Calculated properties

Al(N(CH3)3)* on Al/Sc-terminated Al3Sc(111) by rev-vdW-DF2 (remark: this method missed its lab check) -> energy of formation from Al(s), CH4(g), NH3(g) and H2(g) 1.62 eV
Mo(N(CH3)2)4(NH2) adsorbed on Mo/N-terminated β-Mo2N(001) by rev-vdW-DF2 (remark: this method missed its lab check) -> energy of formation from Mo(s), CH4(g), NH3(g) and H2(g) 3.99 eV
cyclo[CCHCHCHCHCH](ads) on Mo(111) by r2SCAN+rVV10//rev-vdW-DF2 (remark: the same calculation in rev-vdW-DF2 missed its lab check) -> ΔE_f [CH4(g)/H2(g) reference] 5.66 eV
interstitial F in amorphous InGaZnO4 of low density (5.24 g/cm³), at a site where it rests at charge -1 as a fluoride ion, with F bonded to Zn at 1.96 Å, Zn at 1.98 Å, Fermi level at the conduction band minimum, against ½F2 by DFT-r2SCAN (remark: a learned potential made the glass; not checked against measurements; one site in one model) -> E_form, charge state -1 -3.45 eV